First-principles data

With ωB97M-V//r2SCAN+rVV10, we obtain for the BF3 adsorption complex on OH-covered amorphous InGaZnO4, with 6.9 OH groups/nm² (not dissociated, surface concentration 0.86E14 cm-2) (remark: not checked against measurements; partly dissociated, with a bond stretched by over 18%; one small patch, and a learned potential made the glass; the surface is metastable, as it has a lower form; a bond of the surface opens) an electronic adsorption energy ΔE_ads, exothermic negative of -1.91 eV.
With DFT-PBEsol, we obtain for the loosely packed step along the [11-2] direction on the (111) facet of cobalt disilicide (CaF2 structure, single-trilayer step on unreconstructed (153) vicinal, complete Si/Co/Si terraces of width 5.6 Å, minimum-energy PBEsol edge termination at the center of the chemical potential window, 5-coordinate Si as its least coordinated site, 1 additional Si per edge repeat compared with bulk plus terraces) (remark: the same calculation in r2SCAN+rVV10 missed its lab check) a step energy per repeat unit at the midpoint of the pure-element chemical potential limits of 1404 meV, a ledge energy per unit length at the centre of the chemical potential window set by the pure elements of 215.8 meV/Å, a cobalt-rich step-edge formation energy per repeat (μ_Co at its pure-element value) of 1842 meV and a silicon-rich step-edge formation energy per repeat (μ_Si at its pure-element value) of 967 meV.
Calculations on W on Hf's site near the interface of amorphous HfO2 on amorphous InGa3Zn2O8 (0.6 Å into the amorphous HfO2 from interface 2, at a site bonded to 6 O) with HISS (remark: one site in one model; the same calculation in HSE06 missed its lab check) yield a (+2/+1) charge transition level above the VBM of amorphous InGa3Zn2O8 of 3.09 eV.
Calculations on NbNiGe (Pnma) (r2SCAN structure, axes b < a < c) with HSE06 + Boltzmann transport with a constant mean free path (remark: the same calculation in r2SCAN missed its lab check; so anisotropic that a polycrystal's value can lie far from the mean) yield a weak-field ordinary Hall coefficient at 295 K with the magnetic field along the a axis of -1.86 ×10⁻¹⁰ m³/C, a low-field ordinary Hall constant at 295 K for a field applied along the b direction (positive if hole-like) of 3.31 ×10⁻¹⁰ m³/C, a low-field ordinary Hall coefficient RH at 295 K for B ∥ c of -0.159 ×10⁻¹⁰ m³/C and a direction-averaged initial slope dρ_H/dB of the ordinary Hall resistivity at 295 K (negative if electron-like) of 0.430 ×10⁻¹⁰ m³/C.
Calculations on the recoil ejection of Mo from the surface of (110)-oriented molybdenum with 3.6 × 10¹⁴ hydrogen atoms/cm² added to its bare surface (kick along the outward normal to the Mo atom, which has 10 Mo-Mo and 1 Mo-H bonds to the surface and lies 1.07 Å below the highest atom, 0.84 nm² cell at 0 K, one trajectory after a recoil of 8.206 eV) with r2SCAN molecular dynamics yield a Mo kinetic energy perpendicular to the surface at 134.99 fs of 1.06 eV, a Mo kinetic energy perpendicular to the surface at 172.39 fs of 0.72 eV and a Mo kinetic energy perpendicular to the surface at 216.39 fs of 0.55 eV.
With r2SCAN on r2SCAN+rVV10 geometries, we obtain for a C atom (in C4H10Ga; bonded to 3 H and C; C-C 1.52 Å) of reacted GaEt3 (split into C4H10Ga (on W) and C2H5 (on W)) on bare (110)-oriented tungsten surface (at a coverage of 0.88/nm²) (remark: other products may be lower) a ground-state Bader charge of C of -0.01 e, a Q_Bader of C (final state, incl. core-hole charge) of -1.08 e and a number of electrons gained by the adsorbate on core-hole formation from Bader analysis, which overestimates the charge transfer of 0.59.
With DFT-r2SCAN, we obtain for B substituting for Si at the coincidence interface of tetragonal WSi2(110) with Si-terminated 3C-SiC(111) (one solute atom per 0.71 nm², matched at 4:9 surface cells, rotated by 0.2°, SiC strained by -1.7% and -2.5%) (remark: not checked against measurements; an idealized interface, with no sites tried inside the SiC) a fracture-surface segregation energy of a substitutional solute relative to bulk WSi2, solute on the WSi2 side (negative if bound) of -0.06 eV.
With B2GP-PLYP-D3(BJ)//ωB97X-D3(BJ), we obtain for the gas-phase dissociative ionization e⁻ + Cp → C5H4⁺ (SMILES [C]1C=CC=C1) + H + 2 e⁻ (parent molecule: cyclopentadienyl radical) (remark: not checked against measurements) a thermochemical threshold at 0 K of 13.20 eV.